When YAuGa4 (space group Cmcm) is calculated with DFT (r2SCAN), the Y 4d PDOS at EF (states/eV/Y atom) is 0.48, the Au 5d PDOS at EF (states/eV/Au atom) is 0.095, the Ga 4s PDOS at EF (states/eV/Ga atom) is 0.095 and the Ga 4p PDOS at EF (states/eV/Ga atom) is 0.21. We ran DFT (r2SCAN) on B5BaF3O7 (space group Cmc21, #36) and found that its computed band gap is 7.28 eV.